Calculated properties

Cs2NaMoF6 (Fm-3m) was studied in DFT (r2SCAN), where its energy of formation equals -2.95 eV/atom.
Within DFT (PBE), FeTa3O6 (No. 193) is found to have an energy of formation of -2.09 eV/atom.